At the PBEsol level, the As_O defect in tetragonal rutile O2Sn (charge +3, As relaxed off the site, like an interstitial beside a vacancy) shows an on-site force constant of As (softest direction) of 16.1 eV/Å², an on-site force constant of As (intermediate direction) of 18.9 eV/Å² and an on-site force constant of As (stiffest direction) of 19.5 eV/Å².
At the r2SCAN level, the As_O defect in alpha-Ga2O3 (No. 167) (charge +5, As relaxed off the site, like an interstitial beside a vacancy) (remark: rough, as a distortion around the defect is nearly unstable) shows an on-site force constant of As (softest direction) of 11.1 eV/Å², an on-site force constant of As (intermediate direction) of 25.9 eV/Å² and an on-site force constant of As (stiffest direction) of 33.1 eV/Å².